Simulation summary

tetragonal B2AsP [No. 115] / RPA@r2SCAN / energy of mixing from BP and BAs in the F-43m structure: 19.50 meV/atom
B4As3P [P-43m] / RPA@r2SCAN / energy of mixing from BP and BAs in the F-43m structure: 16.00 meV/atom